Simulation summary

According to rev-vdW-DF2, the reaction CH3OH* → CH3O* + H* on Mo(321) precovered with 1.2 C6H6 per nm² (1.67 nm² cell) has an O-H bond length in the transition state (breaking bond) of 1.29 angstrom, a modulus of the imaginary harmonic frequency of the transition structure on a rigid slab of 1375 cm^-1, a Bader charge on the adsorbate in the transition state (net) of -0.44 e and a ZPE correction to the forward barrier of -0.20 eV.

According to rev-vdW-DF2, CH3CH(CH3)OH* decomposition to CH3CH(CH3)O* + H* over Rh(111) in the presence of coadsorbed ethylcyclopentadienyl (EtCp) at 1.9 nm⁻² (slab area 1.57 × 10⁻¹⁴ cm² per cell) has an O-H bond length in the transition state (breaking bond) of 1.51 angstrom, a modulus of the imaginary harmonic frequency of the transition structure on a rigid slab of 595 cm^-1, a Bader charge on the adsorbate in the transition state (net) of -0.33 e and a ZPE correction to the forward barrier of -0.22 eV.